DFT results

When beta-tin elemental silicon (space group I4₁/amd) is calculated with RPBE, the density of states within about 0.2 eV of the Fermi level is 0.364 states/eV per atom and the mean Fermi velocity is 12.43 10⁵ m/s.
When Si substituting for Al (site 3 of 4) in CuAl7 (space group C2/m) (under -3.6% of biaxial strain in the (001) plane ({111} on the underlying cubic axes), 3.57% Si) is calculated with DFT-PBEsol, the density of states within about 0.4 eV of the Fermi level is 0.356 states/eV per atom.
When the (11-20) surface of TaNbC2 (space group P-6m2) (6.0 Å film) is calculated with DFT-PBE, the work function is 3.84 eV.
When triclinic ruthenium tetraphosphide is calculated with DFT-PBE, the calculated band gap is 1.09 eV. When RuP4 (P-1) is measured, the band gap is 0.64 eV (h, triclinic, powder, 400 to 550 K, thermal gap, twice the resistivity activation energy, resistivity vs temperature).
When AlGaPSb (space group R3m) is calculated with HSE06@PBE, the calculated band gap is 0.89 eV.
When AlYSc₂Si₄O₁₄ (space group C2) is calculated with DFT-PBE, the volume is 11.7 Å³/atom.
We ran DFT-PBE on a neutral Cu-on-Al antisite (next to 3 Ag and 9 Al) in Ag2CuAl3 (space group P3m1) (24-atom cell) and found that its density of states within about 0.4 eV of the Fermi level is 0.321 states/eV per atom.
We ran r2SCAN+D3(BJ)-ATM on an atomically thin sheet of Sn₃Se₂S₄ (space group P1̄) (2L) (remark: doubtful) and found that its hole mass (harmonic mean over directions) is 0.466 m_e.